Simulation summary

formula, space group, case, method, remark, result
Cr3Si-type Mo3Al, -, "Bi substituting for Mo, 16.7% Bi-doped", DFT-HSE06, -, density of states N(E) averaged over approximately E_F ± 0.4 eV 0.553 states/eV per atom
orthorhombic calcium silver germanide (CaAgGe2), Pnma, -, DFT (LDA), -, density of states N(E) averaged over approximately E_F ± 0.4 eV 0.266 states/eV per atom
monoclinic Mg8NiPd5Cu2 intermetallic, P2/m, -, DFT-HSE06, -, density of states N(E) averaged over approximately E_F ± 0.4 eV 0.319 states/eV per atom
Ca2Ni2Zn, Immm, -, BLYP, -, density of states N(E) averaged over approximately E_F ± 0.4 eV 0.540 states/eV per atom
tetragonal hafnium zirconium niobium nitride (Hf2ZrNbN4), I-4m2, "neutral N monovacancy (next to 3 Hf, 1 Nb and 2 Zr), 32 atoms per supercell", DFT-PBEsol, -, density of states N(E) averaged over approximately E_F ± 0.4 eV 0.370 states/eV per atom
orthorhombic Ca5Zn3 intermetallic, Fmmm, "Cu substituting for Zn (8-fold site), 1 out of 12", DFT-PBEsol, -, density of states N(E) averaged over approximately E_F ± 0.4 eV 0.877 states/eV per atom
trigonal HfZrSe2Te2, P-3m1, "Bi substituting for Se (next to 3 Hf), 1 out of 16", MS-B86bl, -, density of states N(E) averaged over approximately E_F ± 0.4 eV 0.233 states/eV per atom
YAuAgAl, F-43m, "neutral Au-on-Al antisite, 32-atom cell", DFT (LDA), -, density of states N(E) averaged over approximately E_F ± 0.4 eV 0.420 states/eV per atom
PdAuAgSn2, P3m1, -, DFT-HSE06, -, density of states N(E) averaged over approximately E_F ± 0.4 eV 0.271 states/eV per atom
orthorhombic TaPt2Pd intermetallic, Pmmn, "W substituting for Ta, 1 out of 8", DFT-PBEsol, -, density of states N(E) averaged over approximately E_F ± 0.4 eV 0.486 states/eV per atom
Ti4Co7Ge3Si3, R3m, "Cu substituting for Co (12-fold site), 1 in 14", r2SCAN+rVV10, -, density of states N(E) averaged over approximately E_F ± 0.4 eV 0.678 states/eV per atom
hexagonal Ru3Ir intermetallic, P6_3/mmc, "Cu substituting for Ru, 1 out of 18", GAM, -, density of states N(E) averaged over approximately E_F ± 0.4 eV 0.947 states/eV per atom
orthorhombic Mn2Fe3Ga3 intermetallic, Pmmm, "neutral Fe monovacancy (site 1 of 3), 32 atoms per supercell", r2SCAN+rVV10, -, density of states N(E) averaged over approximately E_F ± 0.4 eV 0.545 states/eV per atom; DOS spin polarization near E_F -30.74 %; M_tot per cell 51 Bohr magnetons; maximum local spin moment 3.216 Bohr magnetons
hexagonal zirconium tantalum nickel germanide (Zr3Ta3NiGe2), P-62m, -, DFT-r2SCAN, -, density of states N(E) averaged over approximately E_F ± 0.4 eV 0.556 states/eV per atom; alloy formation enthalpy from the P-62m parent compounds Zr6NiGe2 and Ta6NiGe2 114.9 meV/atom
cubic hafnium zinc nitride (Hf3Zn3N), Fd-3m, "Pb substituting for Hf, 1 out of 12", DFT-HSE06, -, density of states N(E) averaged over approximately E_F ± 0.4 eV 0.450 states/eV per atom
tetragonal vanadium ruthenium silicide (V5RuSi2), P-4m2, "neutral vanadium monovacancy (site 2 of 2), 32 atoms per supercell", DFT-HSE06, -, density of states N(E) averaged over approximately E_F ± 0.4 eV 0.436 states/eV per atom
monoclinic zirconium titanium boride (ZrTiB), Cm, -, DFT-HSE06, -, density of states N(E) averaged over approximately E_F ± 0.4 eV 0.515 states/eV per atom; polycrystalline shear modulus in the Voigt-Reuss-Hill approximation 91.00 GPa; Hill-averaged Young's modulus 225.9 GPa; highest phonon frequency at q = 0 for the cell used in the calculation 722.0 cm^-1; alloy formation enthalpy from the C2/m parent compounds Zr2B and Ti2B 62.67 meV/atom; ν_VRH 0.241
NiZnAs, P4/nmm, "neutral Ni interstitial, 24-atom cell", rev-vdW-DF2, -, density of states N(E) averaged over approximately E_F ± 0.4 eV 0.457 states/eV per atom
orthorhombic MnNiGe, Pnma, "neutral Mn monovacancy, 24 atoms per supercell", DFT-PBEsol, -, density of states N(E) averaged over approximately E_F ± 0.4 eV 0.557 states/eV per atom; DOS spin polarization near E_F -34.58 %; M_tot per cell 19.34 Bohr magnetons; maximum local spin moment 2.941 Bohr magnetons
cubic iron germanide (Fe3Ge), Pm-3m, "Hf substituting for Fe, 1 out of 24", DFT-r2SCAN, -, density of states N(E) averaged over approximately E_F ± 0.4 eV 0.454 states/eV per atom; DOS spin polarization near E_F -11.59 %; M_tot per cell 59.07 Bohr magnetons; maximum local spin moment 2.807 Bohr magnetons
trigonal tantalum niobium nitride (TaNbN2), P-3m1, "S substituting for N, 5.56% S-doped", DFT-PBEsol, -, density of states N(E) averaged over approximately E_F ± 0.4 eV 0.298 states/eV per atom
Ta8PdPt, P-1, -, rVV10, -, density of states N(E) averaged over approximately E_F ± 0.4 eV 0.824 states/eV per atom
triclinic vanadium gallium carbide (V8GaC4), P-1, "neutral vanadium monovacancy (site 2 of 4), 26 atoms per supercell", HSEsol, -, density of states N(E) averaged over approximately E_F ± 0.4 eV 0.395 states/eV per atom
LaPd9In2, P4/mmm, "neutral La-on-In antisite, 24-atom cell", HSE12s, -, density of states N(E) averaged over approximately E_F ± 0.4 eV 0.212 states/eV per atom
orthorhombic V2W3CN4, Amm2, -, r2SCAN+SOC, -, density of states N(E) averaged over approximately E_F ± 0.4 eV 0.363 states/eV per atom
tetragonal lanthanum ruthenium zinc carbide (LaRu2Zn2C), P4/mmm, -, MS-PBEl, -, density of states N(E) averaged over approximately E_F ± 0.4 eV 0.463 states/eV per atom
NbPtS4, P-3m1, "Sb substituting for S (next to 3 Nb), 1 in 16", OFR2, -, density of states N(E) averaged over approximately E_F ± 0.4 eV 0.332 states/eV per atom
monoclinic CaMg5AlGa intermetallic, C2/c, -, HSE03, -, density of states N(E) averaged over approximately E_F ± 0.4 eV 0.337 states/eV per atom
Mn3As, P21/m, "Pb substituting for As, 1 in 8", DFT-PBEsol, doubtful: it relaxed to a cell whose proportions differ from the given one's by over 8%, density of states N(E) averaged over approximately E_F ± 0.4 eV 0.786 states/eV per atom; DOS spin polarization near E_F -0.34 %; M_tot per cell 0.969 Bohr magnetons; maximum local spin moment 3.076 Bohr magnetons
tetragonal lanthanum ruthenium boride (LaRu4B4), P4_2/n, "Ce substituting for La, 1 out of 4", optB88-vdW, -, density of states N(E) averaged over approximately E_F ± 0.4 eV 0.607 states/eV per atom
orthorhombic TaCo6Al5 intermetallic, Cmmm, -, DFT-HSE06, -, density of states N(E) averaged over approximately E_F ± 0.4 eV 0.308 states/eV per atom; DOS spin polarization near E_F 8.06 %; maximum local spin moment 0.952 Bohr magnetons
trigonal Mg6Pd2Cu intermetallic, P-3m1, "Fe substituting for Cu, 1 out of 4", optB86b-vdW, -, density of states N(E) averaged over approximately E_F ± 0.4 eV 0.421 states/eV per atom; DOS spin polarization near E_F -18.21 %; M_tot per cell 2.221 Bohr magnetons; maximum local spin moment 2.399 Bohr magnetons